Simulation summary

Q: What does DFT (r2SCAN) give for Y4SeS5 (space group P-1)?
A: The Γ-point frequency of the computational cell's topmost phonon branch is 308.8 cm-1 and the excess enthalpy over a mechanical mixture of C2/c Y₂Se₃ and C2/c Y₂S₃ is -4.067 meV/atom.

Q: What does r2SCAN+D3(BJ) give for HfSeS (space group P3m1) (1 + 1 superlattice)?
A: The Γ-point frequency of the computational cell's topmost phonon branch is 309.3 cm-1.